Sr2Ag3Al4Sn (space group No. 115); DFT-r2SCAN; Bader volume averaged over Sr sites: 19.7 Å³; Bader volume averaged over Ag sites: 30.2 Å³; Bader volume averaged over Al sites: 16.0 Å³; Bader volume averaged over Sn sites: 32.4 Å³
HfVSi2O7 (space group No. 5); r2SCAN+U; Bader volume averaged over Hf sites: 10.4 Å³; Bader volume averaged over V sites: 11.3 Å³; Bader volume averaged over Si sites: 2.7 Å³; Bader volume averaged over O sites: 14.5 Å³
Zr2AgSn (space group P4/mmm); DFT-r2SCAN; Bader volume averaged over Zr sites: 17.4 Å³; Bader volume averaged over Ag sites: 22.5 Å³; Bader volume averaged over Sn sites: 26.6 Å³
PtAuZn (space group No. 38); DFT-r2SCAN; Bader volume averaged over Pt sites: 18.0 Å³; Bader volume averaged over Au sites: 17.5 Å³; Bader volume averaged over Zn sites: 10.7 Å³